Computed values

* reaction 1/2 [RuCl2(CO)3]2(g) + H2(g) → Ru(s) + 3 CO(g) + 2 HCl(g): rev-vdW-DF2 (remark: this method missed its lab check, putting depositions too far uphill) electronic reaction energy 3.17 eV, reaction free energy with each gas at 1 bar (200 °C) 0.48 eV, reaction free energy with each gas at 1 bar (300 °C) -0.04 eV, reaction free energy with each gas at 1 bar (400 °C) -0.54 eV
* reaction Ir(cod)Cp(g) + 13 (CH3)2NNH2(g) → Ir(s) + 13 CH3NCH2(g) + 13 HCN(g) + 43/2 H2(g), cod: 1,5-cyclooctadiene: rev-vdW-DF2 (remark: this method missed its lab check, putting depositions too far uphill) electronic reaction energy 23.70 eV, reaction free energy with each gas at 1 bar (200 °C) -6.16 eV, reaction free energy with each gas at 1 bar (300 °C) -11.07 eV, reaction free energy with each gas at 1 bar (400 °C) -16.05 eV
* the reaction NbCp(CO)4(g) + 2 SiHCl3(g) + 17/6 H2(g) → NbSi2(s) + 5/3 CH3CCH(g) + 4 CO(g) + 6 HCl(g): optB88-vdW//rev-vdW-DF2 (remark: this method missed its lab check, putting depositions too far uphill) electronic reaction energy 9.39 eV, reaction free energy with each gas at 1 bar (200 °C) 4.92 eV, reaction free energy with each gas at 1 bar (300 °C) 4.03 eV, reaction free energy with each gas at 1 bar (400 °C) 3.16 eV
* reaction Ti(N(CH3)2)2Cl2(g) + 3 SiH2I2(g) → TiSi2(s) + 2 CH3NCH2(g) + SiCl2(g) + 4 H2(g) + 6 I(g): optB88-vdW//rev-vdW-DF2 (remark: this method missed its lab check, putting depositions too far uphill) electronic reaction energy 14.98 eV, reaction free energy with each gas at 1 bar (200 °C) 9.73 eV, reaction free energy with each gas at 1 bar (300 °C) 8.73 eV, reaction free energy with each gas at 1 bar (400 °C) 7.73 eV